First-principles data

We ran DFT-PBEsol on In2AlPAs2 (Pm, no. 6) and found that its mean electron effective mass is 0.04 electron masses.
We ran DFT-PBEsol on Sr3Zn (P4/mmm) (+2% biaxial strain in the (001) plane) and found that its density of states within about 0.2 eV of the Fermi level is 0.937 states/eV per atom, its mean Fermi velocity is 3.349 10⁵ m/s, its energy relative to the unstrained cell is 2.122 meV/atom and its mean in-plane stress, positive in tension is 0.570 GPa.